Computed values

Calculations on a shorted capacitor of polar (Pca21) Hf0.5Zr0.5O2 (001) on Ti-ended TiN(111) and under RuAl(110) (8 cation planes thick, ordered alloy, rock-salt TiN and CsCl-type RuAl strained to fit the film, abrupt single-domain model, polarization counted from cubic fluorite) with r²SCAN+rVV10 (remark: not checked against measurements) yield a lower principal strain of the bottom electrode to fit the film (positive if tensile) of 1.2 %, a higher principal strain of the bottom electrode to fit the film (positive if tensile) of 1.4 %, a lower principal strain of the top electrode to fit the film (positive if tensile) of 1.6 % and a higher principal strain of the top electrode to fit the film (positive if tensile) of 3.4 %.